First-principles data

crystal & system & functional & shortest O-Ir distance [Å] & Bader charge of the O solute [e] & expansion normal to the boundary, relative to the clean one [Å] \\
\hline
O at the Σ3 (111)[1-10] symmetric tilt grain boundary (coherent twin) in fcc Ir & substituting for Ir, 5.21 solute atoms per nm² & r2SCAN & 2.00 & -0.85 & -0.04 \\